Calculated properties

With DFT (PBEsol), we obtain for NiAs-type platinum monobismuthide an avg. Fermi velocity vF of 8.746 10⁵ m/s. With r2SCAN meta-GGA, we obtain for hcp Pd in P63/mmc (remark: doubtful) an avg. Fermi velocity vF of 2.579 10⁵ m/s. Calculations on silver gallate in P3m1 with WC yield an avg. Fermi velocity vF of 1.294 10⁵ m/s. With rSCAN, we obtain for TeS3 in Im-3m (remark: doubtful) an avg. Fermi velocity vF of 11.51 10⁵ m/s. With DFT (PBEsol), we obtain for BaSi in Cmcm (remark: doubtful) an avg. Fermi velocity vF of 3.261 10⁵ m/s. With DFT (PBE), we obtain for hafnium(III) nitride in P6₃/mmc (remark: doubtful) an avg. Fermi velocity vF of 4.945 10⁵ m/s. Calculations on Cu₂NCl in C2 with DFT (PBEsol) yield an avg. Fermi velocity vF of 2.260 10⁵ m/s. Calculations on Ru₃Sb in Pm3̄m with r2SCAN meta-GGA (remark: doubtful) yield an avg. Fermi velocity vF of 2.479 10⁵ m/s. Calculations on titanium monosilicide in Cmmm with DFT (PBE) (remark: doubtful) yield an avg. Fermi velocity vF of 4.554 10⁵ m/s. With DFT (PBEsol), we obtain for silver indium ditelluride in R3m (remark: doubtful) an avg. Fermi velocity vF of 3.252 10⁵ m/s. Calculations on Cu₃Ni in Pm3̄m with AM05 (remark: doubtful) yield an avg. Fermi velocity vF of 4.870 10⁵ m/s. With PW91, we obtain for InAlNSb in R3m (remark: doubtful) an avg. Fermi velocity vF of 3.931 10⁵ m/s. Calculations on NaTh₃ in Pm3̄m with r²SCAN+SOC (remark: doubtful) yield an avg. Fermi velocity vF of 3.442 10⁵ m/s. With DFT (PBE), we obtain for hcp rhenium in P6₃/mmc (remark: doubtful) an avg. Fermi velocity vF of 5.069 10⁵ m/s. With r2SCAN meta-GGA, we obtain for hcp yttrium in P6₃/mmc (remark: doubtful) an avg. Fermi velocity vF of 2.884 10⁵ m/s. With PW91, we obtain for Ru3Ag in P4/mmm (remark: doubtful) an avg. Fermi velocity vF of 3.723 10⁵ m/s. With rev-vdW-DF2, we obtain for 3R-niobium(IV) selenide an avg. Fermi velocity vF of 2.399 10⁵ m/s. Calculations on TaNbC in P3m1 with r2SCAN meta-GGA (remark: doubtful) yield an avg. Fermi velocity vF of 3.758 10⁵ m/s. Calculations on L11 NiCu with DFT (PBEsol) yield an avg. Fermi velocity vF of 3.516 10⁵ m/s and a largest single-site spin moment (m_max) of 0.094 Bohr magnetons. With DFT (PBEsol), we obtain for PtNiCu₂ in C2/m (remark: doubtful) an avg. Fermi velocity vF of 4.213 10⁵ m/s. Calculations on CoCuAl in I4mm with DFT (PBEsol) yield an avg. Fermi velocity vF of 3.775 10⁵ m/s. Calculations on IrAl3 in R-3m with r²SCAN+rVV10 (remark: doubtful) yield an avg. Fermi velocity vF of 6.726 10⁵ m/s. With AM05, we obtain for NaCl-type cadmium(II) selenide an avg. Fermi velocity vF of 4.262 10⁵ m/s. With r2SCAN meta-GGA, we obtain for PdAu in P4/nmm an avg. Fermi velocity vF of 4.231 10⁵ m/s. With DFT-LDA, we obtain for CdI2-type cobalt(IV) oxide an avg. Fermi velocity vF of 1.524 10⁵ m/s. With r²SCAN+rVV10, we obtain for L12-ordered CoPd₃ (remark: doubtful) an avg. Fermi velocity vF of 2.222 10⁵ m/s. Calculations on PdAu2 in I4/mmm with WC yield an avg. Fermi velocity vF of 7.984 10⁵ m/s. Calculations on VTiSi₂ in Cmmm with DFT-LDA yield an avg. Fermi velocity vF of 3.249 10⁵ m/s. With r2SCAN meta-GGA, we obtain for L12 hafnium trialuminide in Pm3̄m (remark: doubtful) an avg. Fermi velocity vF of 8.011 10⁵ m/s. When Gd (P63/mmc) is measured, the ordered moment is 6.44 μB (single crystal, for Gd, local 4f moment by spin density integration, below saturation at unstated measurement temperature, excludes conduction electron polarization, polarized neutron diffraction). Calculations on hcp elemental gadolinium in P6₃/mmc with RPBE yield an avg. Fermi velocity vF of 3.551 10⁵ m/s and a largest single-site spin moment (m_max) of 7.813 Bohr magnetons. With DFT-LDA, we obtain for Heusler Co₂MnSi in Fm3̄m (remark: doubtful) an avg. Fermi velocity vF of 3.961 10⁵ m/s. Calculations on ScTaRuFe in P4mm with DFT (PBEsol) (remark: doubtful) yield an avg. Fermi velocity vF of 3.001 10⁵ m/s.